DFT results

formula, space group, method, remark, result
TiTaNb2, P4/mmm, DFT (r2SCAN), -, "Drude plasma frequency 6.12 eV; v_F,rms 4.26 ×10⁵ m/s; ρλ 6.05 ×10⁻¹⁶ Ω m²; smallest intraband plasma frequency 5.82 eV; maximum plasma energy ħω_p 6.26 eV; figure of merit ρλ along the optimal transport axis 5.76 ×10⁻¹⁶ Ω m²"
La2PtSi2, C2/m, DFT (r2SCAN), -, average QTAIM atomic volume of La 22.9 Å^3; average QTAIM atomic volume of Pt 27.1 Å^3; average QTAIM atomic volume of Si 22.9 Å^3
VO2F, Pnma, r²SCAN+rVV10 shifted to the HSE06 gap, -, direct optical absorption onset E_onset at 1 μm⁻¹ 4.39 eV; calculated absorption edge offset above E_g 0.30 eV; direct optical absorption onset E_onset at 10 μm⁻¹ 4.63 eV; direct absorption coefficient at 589 nm 0.00 per μm; maximum theoretical PV efficiency for a 0.5-micrometer-thick absorber (direct absorption only) 0.0 %
MgAgAu, Cmcm, DFT (r2SCAN), -, Fermi-level density of states 0.24 per eV per atom
orthorhombic Y2W3O12, -, DFT (r2SCAN), -, bulk-to-shear modulus ratio 2.01; longitudinal wave velocity 3.66 km s⁻¹; transverse speed of sound 2.00 km s⁻¹; average sound speed v_avg 2.23 km s⁻¹; Debye temperature (Θ_D) 241 K; amorphous limit of the lattice thermal conductivity 0.56 W/m·K
Tl3In2Br6, C2/m, r²SCAN+rVV10, -, real dielectric function ε_1(633 nm) 6.8; absorptive part ε_2 of the complex permittivity for 633 nm light 2.0
ZrFeRhAl, F-43m, hybrid DFT (HSE06), -, calculated direct band gap 0.86 eV
CaCu6Au6, Immm, DFT (r2SCAN), -, real dielectric function ε_1(633 nm) -11; absorptive part ε_2 of the complex permittivity for 633 nm light 10
Sc6Mg2CN, Fm-3m, DFT (r2SCAN), -, average QTAIM atomic volume of Sc 14.8 Å^3; average QTAIM atomic volume of Mg 32.5 Å^3; average QTAIM atomic volume of C 19.8 Å^3; average QTAIM atomic volume of N 16.3 Å^3
Y2Ag3SnS6, C2/m, DFT (r2SCAN), -, "Drude plasma frequency 1.92 eV; v_F,rms 4.16 ×10⁵ m/s; ρλ 58.1 ×10⁻¹⁶ Ω m²; smallest intraband plasma frequency 1.22 eV; maximum plasma energy ħω_p 2.24 eV; figure of merit ρλ along the optimal transport axis 46.1 ×10⁻¹⁶ Ω m²"
MnPd6Ag, P4/mmm, DFT (r2SCAN), -, formation energy per atom -0.20 eV per atom
Rb2CaCdBr6, P21/c, r²SCAN + spin-orbit coupling, -, r2SCAN-calculated gap including spin-orbit effects 3.86 eV
Nb6Zn6N, Fd-3m, DFT (r2SCAN), -, bulk elastic modulus 174 GPa
HfCrIn5, P4/mmm, DFT (r2SCAN), "metallic, and in good metals electrons carry most of the heat", bulk-to-shear modulus ratio 2.63; longitudinal wave velocity 3.52 km s⁻¹; transverse speed of sound 1.77 km s⁻¹; average sound speed v_avg 1.98 km s⁻¹; Debye temperature (Θ_D) 210 K; amorphous limit of the lattice thermal conductivity 0.50 W/m·K
BaRh2Zn, R3m, DFT (r2SCAN), -, "Drude plasma frequency 2.88 eV; v_F,rms 2.72 ×10⁵ m/s; ρλ 23.5 ×10⁻¹⁶ Ω m²; smallest intraband plasma frequency 1.69 eV; maximum plasma energy ħω_p 3.32 eV; figure of merit ρλ along the optimal transport axis 16.9 ×10⁻¹⁶ Ω m²"
La3Ti2N6, I4/mmm, DFT (r2SCAN), -, C11 268 GPa; C12 129 GPa; C13 98.5 GPa; C33 280 GPa; C44 75.0 GPa; C66 77.4 GPa
ordered Hf0.5Zr0.5Al, Amm2, DFT (r2SCAN), -, average Bader charge of Hf 0.87 e; average Bader charge of Zr 1.01 e; average Bader charge of Al -0.94 e
FeScO3, Pnma, r²SCAN+U, -, formation energy per atom -2.77 eV per atom
Y8CoAu2, C2/m, DFT (r2SCAN), -, DOS at E_F with SOC 0.68 per eV per atom
IrSn3S, C2/c, DFT (r2SCAN), -, b-axis hole effective mass 0.072 m₀; hole effective mass along a direction 2° from [10−1] 0.076 m₀; hole effective mass along a direction 2° from [101] 0.23 m₀
Ca3MgTe4, Cmmm, r²SCAN+rVV10, -, energy offset between the first and second valence bands 0.00 eV
La2IrAu, R-3m, DFT (r2SCAN), -, average QTAIM atomic volume of La 22.5 Å^3; average QTAIM atomic volume of Ir 32.0 Å^3; average QTAIM atomic volume of Au 34.9 Å^3
PdAu, Pm-3m, DFT (r2SCAN), -, real dielectric function ε_1(633 nm) -11; absorptive part ε_2 of the complex permittivity for 633 nm light 16
CrFe5Ni6, C2/m, DFT (r2SCAN), -, chromium 3d density of states at the Fermi energy per eV per chromium atom 0.95; iron 3d density of states at the Fermi energy per eV per iron atom 0.50; nickel 3d density of states at the Fermi energy per eV per nickel atom 0.36